| crystal | theory | remark | work of separation [J/m²] |
|---|---|---|---|
| cubic ZrRu(100) grown on orthorhombic Rh2O3(100) | r²SCAN+rVV10 | this method failed a lab check: work of separation | 5.07 |